r2SCAN+rVV10 predicts that the reaction Ga-O + CH3OH → Ga-OCH3 + H-O of one molecule with one Ga-O bond in vitreous InGaZnO4 (at one 1.85 Å bond picked as typical, with the attacked Ga bonded to 4 O, and the leaving O to 1 Ga, 1 Zn and 1 In at angles of 112° and 119° to the bond, in the product) (remark: a learned potential made the glass; other bonds change too; the molecule falls apart with no barrier; the attacked bond doesn't fully break) has a distance of the departing oxygen atom from the attacked gallium atom of 1.91 angstrom, an internuclear distance r between the attacked gallium and the oxygen of the attacking molecule of 2.05 angstrom, an O(molecule)–H(transferred) distance of 2.20 angstrom and a d(O_leaving–H_transferred) of 0.98 angstrom.